Calculated properties

formula, space group, case, theory, result
TaSiP, "P4/nmm, no. 129", lattice fixed to that of TaSiAs, HSEsol, DOS within ~0.2 eV of EF 0.179 states/eV per atom
ordered CaGa1.5Al0.5, "Cm, no. 8", -, PBEsol, DOS within ~0.2 eV of EF 0.351 states/eV per atom; Voigt–Reuss–Hill shear modulus 36.88 GPa; Hill-averaged Young's modulus 90.55 GPa; ν (Hill average) 0.228; isotropic aggregate VP 4.987 km s⁻¹; shear sound speed (polycrystalline) 2.961 km s⁻¹